{"compound": "Y2AgAuS4", "space_group": "P-6m2", "method": "r²SCAN+rVV10 and r²SCAN", "wavenumber ν̃ of the most intense IR line [cm^-1]": 220, "integrated intensity of the strongest infrared absorption band [km/mol]": 1442, "total infrared intensity [km/mol]": 2530, "highest LO frequency of the IR-active modes [cm^-1]": 403}
{"compound": "Ni3MnS4", "space_group": "P-43m", "method": "r2SCAN", "Ni root mean square displacement (1D RMSD) at 0 K [Å]": 0.047, "Mn root mean square displacement (1D RMSD) at 0 K [Å]": 0.038, "S root mean square displacement (1D RMSD) at 0 K [Å]": 0.050}